First-principles data

According to r²SCAN, iridium-193 Mössbauer spectra of Hf2TiNiIr2Al3 [Amm2] has a ΔEQ(Ir) of 6.25 mm/s, an electric field gradient Vzz at Ir of 40.3 ×10²¹ V/m² and an asymmetry parameter η of the Ir EFG tensor of 0.20.

At the r²SCAN level, the 193Ir Mössbauer spectrum of Y3Rh2Ir [P-3m1] shows a ΔEQ(Ir) of 0.07 mm/s, an electric field gradient Vzz at Ir of 0.44 ×10²¹ V/m² and an asymmetry parameter η of the Ir EFG tensor of 0.00.